DFT results

trigonal CaMg2Sb2(10-11)/hexagonal CaAgAs(10-10) heterostructure by r2SCAN+rVV10 with HSE06 band edges → valence-band edge of the film above that of the substrate -1.06 eV
orthorhombic InGaN2(100) [wurtzite (11-20)]/cubic SrTiO3(110) heterostructure by r2SCAN+rVV10 with HSE06 band edges → valence-band edge of the film above that of the substrate 1.71 eV, conduction-band edge of the film above that of the substrate -0.0291 eV